Simulation summary

| crystal | case | functional | remark | result |
|---|---|---|---|---|
| dissociation of adsorbed CHCHCHCCHCH into adsorbed CHCHCCHCCH and H on Rh(100) | - | harmonic transition-state theory on rev-vdW-DF2 | this method missed its lab check on barriers | log10 of the forward rate coefficient in s⁻¹ at 200 °C 8.4; log10 of the forward rate coefficient in s⁻¹ at 300 °C 9.2; log10 of the forward rate coefficient in s⁻¹ at 400 °C 9.8; log₁₀(k_−1/s⁻¹), reverse step, per site with θ = 1 for each reacting adsorbate, T = 300 °C 5.3 |
| inward diffusion of F at the Al-terminated Al3Ti(110) surface | the most weakly bound atom of an adsorbed layer of 5.7 F atoms/nm² (4 per cell), with the others left on the surface, from its most stable site on the surface to that up to 2.15 Å deep | RPBE + harmonic transition-state theory on rescaled rev-vdW-DF2 geometries and vibrations | not checked against measurements; a lower route may have been missed | base-10 logarithm of the rate constant in s⁻¹ at 200 °C -18.2; base-10 logarithm of the rate constant in s⁻¹ at 300 °C -12.8; base-10 logarithm of the rate constant in s⁻¹ at 400 °C -9.0 |
| N diffusion into the Si-terminated MnP-type RhSi(011) surface | cell convention b < a < c, the least tightly bound atom in a 5.1 N/nm² overlayer (4 per cell), the others kept adsorbed, most stable site on the surface → most stable site with depth d ≤ 2.15 Å | BEEF-vdW + harmonic transition-state theory on rescaled rev-vdW-DF2 geometries and vibrations | not checked against measurements; metastable, as a structure with another adatom moved lies lower; the saddle leads to a state with another adatom moved | base-10 logarithm of the rate constant in s⁻¹ at 200 °C -4.2; base-10 logarithm of the rate constant in s⁻¹ at 300 °C -1.2; base-10 logarithm of the rate constant in s⁻¹ at 400 °C 0.9 |
| the aqueous oxidation of the Si-Sb bond of SiH2(OH)-SbH2 (a cluster model of antimony-doped silicon) by H2O2 with HF | 3 further explicit waters, etchant at 1 mol/L, its parts already together, one-step oxidation | LC-ωPBE-D3(BJ)/SMD//B3LYP-D4 | this method missed its lab check | ΔG of the reactant complex vs. separated reactants (25 °C) 17.4 kJ mol⁻¹; free-energy barrier relative to infinitely separated reactants, Si-O forms, Sb-O forms, Si-Sb breaks, O-O breaks, 3 H transfers, 25 °C 103.3 kJ mol⁻¹; relative Gibbs energy of the post-reaction complex (25 °C, separated reactants as zero) -427.1 kJ mol⁻¹ |
| Ni(CH$_{2}$CHCH$_{2}$)$_{2}$ adsorbed on Si-terminated NiSi$_{2}$(111) precovered with 5.2 I per nm² | supercell area of 1.15 nm² | RPBE//rev-vdW-DF2 | the same calculation in rev-vdW-DF2 missed its lab check on clean surfaces | chemisorption or physisorption energy (negative if bound) 0.60 eV; shift in adsorption energy vs. the clean surface (positive if weaker) 2.12 eV |
| amorphous InGaZnO$_{4}$ surface carrying 6.9 × 10¹⁴ OH/cm² | band of the O-H stretch of weakly hydrogen-bonded OH bonded to two Zn (the higher in wavenumber of 2 such; one mode per cell) at the reacting site before the step O-MoO2Cl* + H2O → O-MoO2(OH)* + HCl (earlier: MoO2Cl2 binds at O-H and loses Cl as HCl), 1.2 nm² surface cell | DFT-PBEsol | such values missed their lab check in r2SCAN+rVV10; one small patch, and a learned potential made the glass | harmonic vibrational frequency 3615 cm⁻¹ |
| reaction Ir(EtCp)(chd)* + O* → Ir(cyclo[CH2CHCHCHCHCH])(EtCp)* + OH* on Ir(111) precovered with 5.0 O per nm² | 1.61 nm² cell, chd: 1,3-cyclohexadiene | optB88-vdW//rev-vdW-DF2 | the same calculation in rev-vdW-DF2 missed its lab check on clean surfaces' barriers; an adsorbed state may be short-lived | E$_{act}$ vs. separately adsorbed reactants 1.13 eV |
| a-Si$_{3}$N$_{4}$ with F and NH after structural rearrangement | one impact of a neutral 25 eV Ne atom, vertical incidence, aimed 0.1 Å from the highest Si, line passing 0.69 Å from an F at z = +0.6 Å and 0.10 Å from an Si at z = −0.8 Å (z up from the top), slab 0 K, depth below the host's top atom, negative above | r2SCAN molecular dynamics | one trajectory, not a mean; a learned potential made the glass | instantaneous penetration depth of the projectile at 31.6 fs -0.70 Å; instantaneous penetration depth of the projectile at 40.6 fs -0.65 Å; instantaneous penetration depth of the projectile at 49.6 fs -0.71 Å; instantaneous penetration depth of the projectile at 64.6 fs -0.96 Å; instantaneous penetration depth of the projectile at 87.1 fs -1.56 Å |
| α-cristobalite SiO$_{2}$ (101) with silanol number α$_{OH}$ = 4.9 nm⁻² (single silanols) | Y atom (in C10H10Y; bonded to 10 C, and to 2 O of the surface) of the adsorbed product of the step O-H* + YCp3 → O-Y(C5H5)2* + CpH, surface concentration Γ = 0.61 nm⁻² | PBEsol ΔSCF on r2SCAN+rVV10 geometries | its lab check passed, but had no case like this; its calibration, in a metal, may not carry over; the product may have lower forms; less sure for a transition metal in a compound | Y 3d5/2 core-level binding energy (CLBE, from the surface's pre-adsorption vacuum level, aligned to one measured peak) 162.19 eV |
| amorphous In-Zn oxide (In:Zn = 5:1) | In atom (neighbours O at 2.08, 2.09, 2.13 and 2.17 Å; H at 2.24 Å; nearest metal Zn at 3.12 Å; 2.11 Å from the defect) at an O vacancy with one H 2.3 Å away (charge 0; as H on metal; the missing O was bonded to 3 In; the metals nearest to the vacant site are In at 1.9 Å, In at 2.1 Å, In at 2.2 Å, In at 2.9 Å and In at 3.3 Å) | LAK on r2SCAN geometries | a learned potential made the glass; it may ionize in a larger cell; this form is never the stable one in HSE06 | s-like net spin within the atom's PAW radius 0.038 electrons; p-orbital spin population in the atom's PAW sphere 0.040 electrons; d contribution to the atomic spin moment inside the PAW sphere 0.009 electrons |
| zincblende CdS | Mn at an interstitial site | DFT-r2SCAN | a lower state may be missing | number of unpaired electrons per defect of charge +2 5; μ_Mn in the PAW sphere at defect charge state q = +2 4.30 Bohr magnetons |
| Si diffusion along the Σ19 (116)[1-10] symmetric tilt grain boundary in bcc Mo | - | DFT-PBEsol | the same calculation in r2SCAN missed its lab check; may depend on the cell's width | E$_{a}$ along [33-1], with any defect formation energy included 3.83 eV; change in diffusion activation energy from bulk to boundary (direction of lowest activation energy) -2.56 eV; Q$_{gb}$,min − Q$_{bulk}$ + E$_{seg}$ -4.08 eV |
| half-cell reaction [PtCl(OH)$_{4}$(H$_{2}$O)]⁻ + 2 H⁺ + 2 e⁻ ⇌ [PtCl(OH)$_{2}$(H$_{2}$O)]⁻ + 2 H$_{2}$O (aqueous) | - | DLPNO-CCSD(T)/CBS//B3LYP-D4 plus ωB97M-V/SMD solvation with no outer waters | the same calculation in ωB97M-V/SMD missed its lab check; the method's mean absolute error on like measurements is 0.29 V | standard-state reduction potential referenced to SHE 1.04 V |
| C-type Y$_{2}$O$_{3}$ | O–O defect pair (O$_{\mathrm{i}}$–O$_{\mathrm{i}}$), charge +1, spin 1/2, about C1 symmetry, nucleus: O with 4 Y at 2.21 to 2.33 Å, 2.88 Å from the atom with the most spin | PBEsol on HSE06 geometries | - | ¹⁷O isotropic hyperfine coupling constant -3.00 MHz; ¹⁷O dipolar hyperfine coupling T (A∥ = a$_{iso}$ + 2T) -5.17 MHz; ¹⁷O quadrupolar coupling constant C$_{Q}$ -0.96 MHz; N↑ − N↓ in the atom's Voronoi cell 0.032 electrons |
| cluster of 5 indium atoms on the tungsten (110) surface with half a monolayer of oxygen ordered (2×1) in threefold hollow sites | not reacted with the substrate | DFT-PBEsol | the same calculation in r2SCAN+rVV10 missed its lab check; a larger cell may hold a lower, longer shape; the flat form isn't level | total energy difference, heaped or upright configuration minus flat-lying configuration 0.37 eV |
| H transfer to the surface (Si$_{2}$H$_{6}$* → SiH$_{3}$SiH$_{2}$* + H*) on the Si-terminated NbSi$_{2}$(10-12) slab with a preadsorbed F layer of 16.3 atoms nm⁻² | supercell area of 1.53 nm² | optB88-vdW//rev-vdW-DF2 | the same calculation in rev-vdW-DF2 missed its lab check on clean surfaces' barriers; the layer has a lower arrangement that the search missed; the surface itself rearranges; the layer rearranges into a higher form than its reference, and a lower one may exist; may include a further rebuilding of the surface | apparent activation energy relative to the gas-phase reactant 1.27 eV |